Q: What does r2SCAN meta-GGA give for the (10-10) surface of Ag2Zn3SiO6 in P31m?
A: The γ_surf is 0.80 J/m².

Task: estimate the r2SCAN+rVV10 result for the (10-11) surface plane of K6Bi2O in R-3 (remark: may be polar).
Answer: γ_surf 0.35 J/m²